First-principles data

## 4H-SiC (P63mc), Be on Si's site next to Mg on Si's site, 4H polytype, charge 0, spin 1, on the hexagonal site of Si and the hexagonal site of Si, about C1 symmetry, nucleus: C with 3 Si at 1.85 to 1.86 Å and 1 Mg at 2.16 Å, 3.39 Å from the atom with the most spin
r2SCAN on HSE06 geometries results
remark: may be spin-contaminated
Voronoi spin population of the atom: 0.335 electrons

## monoclinic HfO2 (P21/c), N on O's site next to Sc on Hf's site, charge +1, spin 1/2, on the O site with 3 Hf at a mean 2.08 Å, about C1 symmetry, nucleus: Hf with 7 O at 2.07 to 2.26 Å, 3.1 Å from the atom with the most spin
DD-PBE0 on HSE06 geometries results
Voronoi spin population of the atom: 0.006 electrons